V_O near the a-Al2O3/a-InGa3Zn2O8 interface (0.4 Å into the amorphous Al2O3 from interface 2) was studied in r2SCAN (remark: one site in one model; one charge is only metastable; a nearby site is lower; a lower state of another sort isn't counted; includes a wider rearrangement of the stack; a lower structure may be missing; the same calculation in HSE06 missed its lab check), where its thermodynamic transition level ε(+2/0) relative to the valence band maximum of amorphous InGa3Zn2O8 equals 2.60 eV. Within r2SCAN, an O vacancy near the interface of amorphous HfO2 on amorphous InGa3Zn2O8 (0.7 Å into the amorphous InGa3Zn2O8 from interface 2, at a site bonded to 1 Ga + 1 Hf + 1 Zn) (remark: one site in one model; one charge is only metastable; the glass itself may hold the carrier; the same calculation in HSE06 missed its lab check) is found to have a thermodynamic transition level ε(+1/0) relative to the valence band maximum of amorphous InGa3Zn2O8 of 1.77 eV.